Calculated properties

According to r2SCAN+rVV10, the reaction Mo(CO)6 → Mo(CO)5* + CO at a full inhibitor layer of butyltrihydroxysilane (bound by Si(nBu)(OH)3 + OH* → SiC4H11O3* + H2O; 3.6 per nm²), less one molecule per cell, on amorphous Al2O3 with 7.2×10¹⁴ OH/cm² (in-plane cell area 1.11 nm²) (remark: one patch of a glass that a learned potential made; the slab has a lower form) has a Bader atomic charge of the O atom taking part in the reaction, at the transition state of -1.42 e, a Bader atomic charge of the Mo atom taking part in the reaction, at the transition state of 1.44 e and a Bader atomic charge of the C atom taking part in the reaction, at the transition state of 1.14 e.
At the r2SCAN+rVV10 level, the reaction O-[C3H9Si]* + WCl5 → O-WCl4* + [C3H9Si]Cl at a full inhibitor layer of (dimethylamino)trimethylsilane (bound by SiMe3(NMe2) + H* → SiC3H9* + C2H7N; 2.8 per nm²) on amorphous SiO2 with 4.1 OH per nm² (1.45 nm² cell) (remark: one patch of a glass that a learned potential made; the slab has a lower form) shows a Bader atomic charge of the O atom taking part in the reaction, at the transition state of -1.45 e, a Bader atomic charge of the Si atom taking part in the reaction, at the transition state of 2.81 e, a Bader atomic charge of the W atom taking part in the reaction, at the transition state of 2.40 e and a Bader atomic charge of the Cl atom taking part in the reaction, at the transition state of -0.59 e.
According to r2SCAN+rVV10, the reaction Ru(tmm)(CO)3 → Ru(tmm)(CO)2* + CO (Ru(tmm)(CO)3 = tricarbonyl(trimethylenemethane)ruthenium) at a full inhibitor layer of bis(dimethylamino)dimethylsilane (bound by SiMe2(NMe2)2 + H* → SiC4H12N* + C2H7N; 1.7 per nm²), less one molecule per cell, on amorphous HfO2 with 6.7 OH per nm² (1.19 nm² cell) (remark: a spectator ligand has slipped on or left its metal; one patch of a glass that a learned potential made) has a Bader atomic charge of the O atom taking part in the reaction, at the transition state of -1.35 e, a Bader atomic charge of the Ru atom taking part in the reaction, at the transition state of 0.94 e and a Bader atomic charge of the C atom taking part in the reaction, at the transition state of 1.15 e.